Computed values

Within HSEsol, Hf3B4 (Immm) is found to have an average volume per atom of 11 Å^3/atom. In$_{4}$NSb$_{3}$ (#23) was studied in PBEsol, where its calculated E$_{gap}$ equals 0.0 eV. HfZrW2Si2 (Amm2) was studied in MACE-MPA-0 (machine-learned potential), where its average volume per atom equals 17 Å^3/atom. B1 BaO (+4.5% shear, axes [001] and [110]) was studied in sX-LDA, where its calculated lowest direct band-gap energy E$_{dir}$ equals 2.832 eV, its elastic strain energy equals 4.709 meV per atom and its σ$_{shear}$ equals 1.689 GPa. In experiments on unstrained BaO (NaCl type, Fm-3m), the smallest direct gap is 3.98 eV (single crystal, 2 K, direct gap at X point). InGa$_{5}$P$_{3}$Sb$_{3}$ (#156) was studied in r²SCAN-L, where its average volume per atom equals 26 Å^3/atom. MnTiVO4 (Cm) (-0.8% biaxial strain in the (010) plane) was studied in r²SCAN, where its near-E$_{F}$ spin polarization equals -19.59 % and its maximum site-projected spin moment equals 4.350 μ_B. CaAgGa$_{3}$ (#107) was studied in PET-OMat-S (machine-learned potential), where its average volume per atom equals 21 Å^3/atom. Within r²SCAN, Ba$_{3}$PbW$_{2}$O$_{6}$F$_{8}$ (#1) (at the lattice parameters of Ba$_{3}$CaW$_{2}$O$_{6}$F$_{8}$) is found to have an orientationally averaged effective hole mass (harmonic average) of 3.651 m_e.